At the MS0 level, the Ir_i⁰ defect in Sr2IrPt3Al4 [P-4m2] (30-atom cell, from the pure elements) (remark: doubtful: it includes the strain energy of another functional's geometry) shows a formation energy of 2.21 eV.
According to HSE06, Ti4GeC2Bi (11-20) [P-6m2] (6.3 Å film) has a work function of 3.49 eV.
At the HSE06 level, ScNb8 [I4/mmm] shows a formation energy of 0.07 eV/atom.
At the rVV10 level, substitutional vanadium on the Hf site (site 1 of 2) in HfTiS3Se [P-1] (1 in 4) (remark: doubtful: it relaxed to a cell whose proportions differ from the given one's by over 8%) shows a density of states within about 0.4 eV of the Fermi level of 0.308 states/eV per atom, a spin polarisation near the Fermi level of 44.44 %, a net spin moment of the cell of 1.137 μB and a largest spin moment on one atom of 1.136 μB.
According to PBEsol+D3(BJ), the (101) surface of Sr3Al2O6 [I4/mmm] (11.0 Å film) (remark: doubtful: it includes the strain energy of another functional's geometry) has a surface energy of 1.40 J/m2.
At the HSE03 level, the (110) surface of Ti4IrCu [P4/mmm] (6.4 Å film) (remark: doubtful: it includes the strain energy of another functional's geometry) shows a surface energy of 2.26 J/m2.
According to MS1, In2AlF6 [C2/m] has a density of states within about 0.4 eV of the Fermi level of 0.056 states/eV per atom.
According to PBEsol, HfTa2Nb2 [R-3m] has an elastic constant C33 of 260.5 GPa, an elastic constant C44 of 49.08 GPa, a Poisson's ratio (Hill average) of 0.360, a longitudinal speed of sound in a polycrystal of 4.284 km/s, a transverse speed of sound in a polycrystal of 2.003 km/s and an elastic Debye temperature of 255.2 K.
At the r²SCAN level, the Au_In⁰ defect (site 2 of 2) in Au12AgIn3 [Amm2] (32-atom cell) shows a mean outward shift of the defect site's first shell of neighbours of -0.008 Å and a largest shift of a host atom of 0.019 Å.
At the HSE06 level, CoPt2Ni (11-20) [R-3m] (8.0 Å film) shows a computed band gap of 0.00 eV.
At the PET-OMat-S (machine-learned potential) level, the In_Pt defect in Cu3Au-type Pt3Sn (1 in 24) shows a substitution energy of 0.65 eV.
According to PBEsol, V7W2Mo2 [C2/m] has a density of states within about 0.4 eV of the Fermi level of 1.090 states/eV per atom, a shear modulus (Hill average) of 57.02 GPa, a Young's modulus (Hill average) of 158.2 GPa, a Poisson's ratio (Hill average) of 0.387, a longitudinal speed of sound in a polycrystal of 5.570 km/s and a transverse speed of sound in a polycrystal of 2.388 km/s.
At the EV93 level, the Vac_Ir⁰ defect in Mg3Y4Ir [P4/mmm] (32-atom cell) shows a density of states within about 0.4 eV of the Fermi level of 0.896 states/eV per atom.
According to HSE06, the Vac_P⁰ defect in BaPd4BiP2 [P4/mmm] (32-atom cell) has a density of states within about 0.4 eV of the Fermi level of 0.473 states/eV per atom.
At the HSE06 level, ScGaAlN3 [P63mc] shows a computed widest gap near the Fermi level of 4.171 eV and a computed gap between filled and empty levels of 4.171 eV.
At the BEEF-vdW level, a (110)-oriented film of Sc3GaO (about 13 Å thick (on the ordered crystal's own axes), with Bi for the outermost Sc) shows a density of states within about 0.2 eV of the Fermi level of 0.458 states/eV per atom.